With r2SCAN with independent particles and HSE06's gap, we obtain for KUS3 [Pnma] a spread of the onset of absorption between polarisations of 0.05 eV, an electronic permittivity by independent particles of 7.55, a limiting solar efficiency of a film 30 nm thick of 19.6 % and an absorption coefficient at 589 nm of 29.84 per μm. Calculations on the (11-20) surface of NiPtO3 [R3c] with r2SCAN yield an ionization energy of 6.3 eV. With Ziman's formula (on r2SCAN's electron-phonon coupling, with PBEsol's spin-orbit correction), we obtain for Hf3C2N [Immm] (spin-orbit: if heavy) a rise of the phonon-limited resistivity with temperature at 300 K in r2SCAN, with any correction for spin-orbit coupling of 0.477 % per K. With r2SCAN+rVV10, we obtain for the barium palladium phosphide BaPdP [P21/c] a volume of 25 Å³/atom. Calculations on the (201) surface of LuScH2O2 [P-4m2] with r2SCAN yield a surface energy of 1.1 J/m2. Calculations on the zinc palladium oxide Zn2PdO3 [Immm] (carriers: electrons) with HSE06 yield an electron mass in HSE06, in the lightest direction of 0.18 mₑ, an electron mass in HSE06, in the heaviest direction of 3.67 mₑ, an assured density-of-states mass of the electrons in HSE06 of 0.84 mₑ, a complexity factor of the electrons in HSE06 of 2.6, an assured complexity factor of the electrons in HSE06 of 2.6 and a least vertical distance from the electrons' band to the next, near its edge, in HSE06, up to 5 eV of 3.16 eV. With HSE06+D3, we obtain for ordered Mg0.5Cd0.5Cl2 [R-3m] a volume of 23 Å³/atom. Calculations on the (110) surface of ScAu2Sn [Fm-3m] with r2SCAN (remark: perhaps lowered by a distortion) yield a surface energy of 0.8 J/m2. Calculations on Cu3BO3 [R-3c] (temperature: 300) with r2SCAN+U yield a lattice thermal conductivity in its best direction at 300 K by the Boltzmann equation in r2SCAN+U of 3.54 W/(m K), a mean lattice thermal conductivity with one isotope of each element at 300 K by the Boltzmann equation in r2SCAN+U of 2.83 W/(m K), a share of the heat-carrying phonons' scattering that is by four-phonon collisions at 300 K by the Boltzmann equation in r2SCAN+U of 32.0 %, a free path beyond which half of the heat is carried at 300 K by the Boltzmann equation in r2SCAN+U of 2.6 nm, a lattice thermal conductivity along a at 300 K by the Boltzmann equation in r2SCAN+U of 3.54 W/(m K) and a lattice thermal conductivity along b at 300 K by the Boltzmann equation in r2SCAN+U of 3.54 W/(m K). With r2SCAN, we obtain for the scandium indium sulfide ScInS2 [R-3m] a bulk modulus of 53 GPa. With r2SCAN+rVV10, we obtain for the thallium copper selenide TlCuSe4 [Pna21] (remark: with spin-orbit coupling) an energy above competing phases of 42 meV/atom. Calculations on the magnesium titanium nitride MgTiN2 [R-3m] with r2SCAN yield a shear modulus of 170 GPa and a Young's modulus of 405 GPa. With r2SCAN, we obtain for the aluminum osmium oxide AlOs2O6 [P42/mnm] a largest atomic moment of 0.56 μB, a magnetisation of 0.09 T, a size of the spin polarisation at Fermi level of 19 % and a lead of parallel spins over the best other order of 10 meV per magnetic atom. Experiment gives CoO(OH) (R-3m) a density of 4.72 g/cm³. With r2SCAN+rVV10, we obtain for CoO(OH) [Pnma] a density of 4.96 g/cm³, an energy above competing phases of 9 meV/atom and a cohesive energy of 4.55 eV/atom. With r2SCAN+rVV10, we obtain for the (210) surface of ZnSiAs2 [P-4m2] a surface energy of 0.9 J/m2. Calculations on the (01-11) surface of sodium strontium tantalum oxide NaSr2Ta3O9 [P-3c1] with r2SCAN yield a work function of 2.8 eV. With anisotropic Eliashberg theory in r2SCAN, we obtain for cubic VC (spin-orbit: if heavy) a superconducting temperature by anisotropic Eliashberg theory in r2SCAN, with any correction for spin-orbit coupling of 19.7 K. Calculations on BaCaFeN2 [C2/m] with r2SCAN yield an energy of formation of -0.8 eV/atom. With r2SCAN+rVV10, we obtain for ordered Mg0.5Zn0.5Te0.5Se0.5 [R3m] a theoretical least direct gap of 2.17 eV. Calculations on YTh2H6 [Immm] (pair: Th Y) with PET-MAD, in a cluster expansion on structures that the potential relaxed and DFT didn't yield a share of antisites at 1000 K by a learned potential's cluster expansion of 66.7 % and an ordering energy by a learned potential's cluster expansion of 1 meV per atom. With PBEsol, we obtain for YNiAs [P63/mmc] an energy of formation of -1.1 eV/atom. Calculations on the indium aluminum oxide InAlO3 [R3m] with HSE06 yield a theoretical band gap of 3.9 eV. With PBEsol, we obtain for Pd8SiS [P-4] (wavelength: 633, thickness: 10) a least plasma energy over polarisations of 2.16 eV, a ratio of the second-greatest to the greatest of the three principal plasma energies of 1, a reflectance at 633 nm of 59 %, a plasmonic quality −ε1/ε2 at 633 nm of 0.35, a lightness L* of 78 and a redness a* of 2. With PBEsol, we obtain for the (10-10) surface of Po2Te3 [P3121] an ionization energy of 4.7 eV. When HfGeTe4 (Cmc21) is measured, the density is 7.35 g/cm³ (orthorhombic, 113 K, X-ray density). Calculations on HfGeTe4 [Cmc21] with rev-vdW-DF2 yield a density of 7.17 g/cm³ and an energy above competing phases of -5 meV/atom. With r2SCAN with the coupling to phonons, we obtain for the zirconium nitride Zr8N7 [P4/mmm] a Sommerfeld coefficient γ in r2SCAN of 20.83 mJ/(mol K²). With r2SCAN+U, we obtain for CuMg3O4 [I4/mcm] an energy of formation of -2.5 eV/atom. Calculations on CeCuS2 [P21/c] with r2SCAN yield a free path beyond which half of the heat is carried at 300 K by the Boltzmann equation in r2SCAN of 20.3 nm and a share of the heat-carrying phonons' scattering that is by four-phonon collisions at 300 K by the Boltzmann equation in r2SCAN of 26.4 %. Calculations on Al2Mo3O8 [P63mc] with r2SCAN yield a largest atomic moment of 0.62 μB and a magnetisation of 0.00 T. With HSE06, we obtain for LiNbO3-type ZnGeO3 [R3c] an energy of formation of -1.6 eV/atom. With r2SCAN, we obtain for the barium molybdenum oxide BaMo2O6 [Fm-3m] (spin-orbit: if heavy) a phonon-limited resistivity at 300 K along the best direction in r2SCAN, with any correction for spin-orbit coupling of 9.89 μΩ cm, a ratio of the highest to the lowest resistivity by direction in r2SCAN, with any correction for spin-orbit coupling of 1.00, a phonon-limited resistivity at 77 K by Ziman's formula of 0.44 μΩ cm, a rise of the phonon-limited resistivity with temperature at 300 K in r2SCAN, with any correction for spin-orbit coupling of 0.522 % per K, a Drude lifetime of the electrons at 300 K in r2SCAN, with any correction for spin-orbit coupling of 19.0 fs and a plasma energy in r2SCAN, with any correction for spin-orbit coupling of 5.10 eV. With r2SCAN, we obtain for HfMoTc2 [Fm-3m] a phonon-limited resistivity at 300 K of 15 μΩ cm.